Computed values

With DFT (PBEsol), we obtain for monoclinic ordered Sn$_{0.4}$Ge$_{0.6}$ [Cm, monoclinic] a density of states within about 0.4 eV of the Fermi level of 0.078 states/eV per atom.
With DFT (PBEsol), we obtain for V$_\text{Se}^{0}$ (next to 3 Ge and 3 Se) in rhombohedral GeSb$_2$Se$_4$ [R$\bar{3}$m, rhombohedral] (28-atom cell) a mean outward shift of the defect site's first shell of neighbours of -0.084 Å and a largest shift of a host atom of 0.850 Å.
With PBE+D3(BJ), we obtain for a 2D slab of rhombohedral BiSbTe$_3$ [R3m, rhombohedral] (2 layers) a mean distance to the nearest neighbour of 3.051 Å, a height between the outermost atoms of 17.56 Å and a mean spacing of the layers of 10.10 Å.
Calculations on V$_\text{In}^{0}$ (site 1 of 3) in trigonal Al$_2$GaIn$_3$Sb$_6$ [P3m1, trigonal] (36-atom cell, from the pure elements) with DFT (r2SCAN) (remark: doubtful) yield a defect formation energy of 2.4 eV.
With DFT (PBEsol), we obtain for Fe$_\text{Al}$ in zinc-blende aluminum nitride (1 in 27) a substitution energy of 3.9 eV.
Calculations on a 2D slab of zirconium pentatelluride (ZrTe$_5$) with DFT (PBEsol) (remark: doubtful: the k-points may have missed a band edge, or a crossing of bands) yield an ionization potential of 4.5 eV.
Calculations on triclinic F$_{12}$MnSb$_2$ [P$\bar{1}$, triclinic] with hybrid DFT (HSE06) yield a calculated band gap of 4.4 eV.
With DFT (PBE), we obtain for Zr6C2PN [R3] a density of states within about 0.4 eV of the Fermi level of 0.622 states/eV per atom and an energy of mixing from Zr3CN and Zr3CP in the R3c structure of 14.36 meV/atom.
Calculations on a 2D slab of SnTe$_4$Zr with DFT (PBEsol) yield a density of states within about 0.4 eV of the Fermi level of 0.413 states/eV per atom.
Calculations on orthorhombic Si$_4$TiV [F222, orthorhombic] with DFT (PBEsol) yield a density of states within about 0.4 eV of the Fermi level of 0.351 states/eV per atom.
With DFT (PBEsol), we obtain for a tetragonal ordered Ga$_{0.2}$Al$_{0.8}$P(100) slab [I$\bar{4}$, tetragonal] (17.4 Å film) an electron affinity of 4.6 eV.
With DFT (PBEsol), we obtain for a monoclinic ordered AlP$_{0.4}$As$_{0.6}$(010) slab [Cm, monoclinic] (5.9 Å film) an ionization potential of 5.5 eV.
Calculations on monoclinic AgAlO$_{12}$Sb$_4$ [P2/m, monoclinic] with DFT (PBE) (remark: doubtful: it includes the strain energy of another functional's geometry) yield an energy of formation of -1.3 eV per atom.
Calculations on Br substituting for S in zinc-blende ZnS [F-43m] (25% Br) with DFT (r2SCAN) yield a calculated widest gap near the Fermi level of 0.630 eV and a calculated gap between filled and empty levels of 0.000 eV. Measurements on undoped ZnS (zincblende, F-43m) find a band gap of 3.7 eV (300 K).
Calculations on the (11$\bar{2}$0) facet of trigonal lithium aluminum disulfide (LiAlS$_2$) [P3m1, trigonal] (11.3 Å film) with DFT (PBEsol) yield a calculated band gap of 2.4 eV.
With DFT-LDA, we obtain for α-lithium nitride a hole mass (harmonic mean over directions) of 1.335 m_e.
Calculations on P$_\text{Te}$ (next to 1 Mg and 3 Zn) in trigonal MgTe$_3$Zn$_2$ [P3m1, trigonal] (16.7% P) with DFT (r2SCAN) yield a lattice constant a of 4.296 Å, a lattice constant c of 10.65 Å, a mean distance from the doped site to its 4 nearest neighbours of 2.504 Å and a change in volume per atom of -6.067 %.
With PBE+D3(BJ), we obtain for Pb$_\text{Ga}$ in CuPt-ordered In$_{0.5}$Ga$_{0.5}$As (1 in 7) (remark: doubtful: it includes the strain energy of another functional's geometry) a substitution energy of 1.3 eV.
Calculations on Ge$_\text{Si}^{0}$ in tetragonal C$_2$GeSi$_2$Sn [I$\bar{4}$m2, tetragonal] (30-atom cell) with r2SCAN+rVV10 yield a density of states within about 0.4 eV of the Fermi level of 0.105 states/eV per atom.
With SevenNet-0 (machine-learned potential), we obtain for wurtzite BeTe [P63mc] an energy of formation of -0.4 eV per atom.
Calculations on a sheet of MnNiP2S6 [C2] (1 layer) with rev-vdW-DF2 yield a net moment of 0.7 μB per atom.
Calculations on orthorhombic Bi$_4$BrCl$_3$O$_4$ [Amm2, orthorhombic] with DFT (PBE) yield a lattice constant a of 3.912 Å, a lattice constant b of 7.822 Å and a lattice constant c of 17.15 Å.
With DFT (r2SCAN), we obtain for Hg$_\text{Al}$ (site 2 of 3) in rhombohedral ordered In$_{0.5}$Al$_{1.5}$O$_3$ [R3, rhombohedral] (1 in 12) a net spin moment of the cell of 1 μB and a largest spin moment on one atom of 0.167 μB.
Calculations on the (101) facet of tetragonal copper(II) oxide (CuO) [P4$_2$/mmc, tetragonal] (5.1 Å film) with DFT (PBE) yield a mean distance to the nearest neighbour of 1.863 Å, a distance between the film's outermost nuclei of 3.580 Å and a shortest distance between two atoms of 1.836 Å.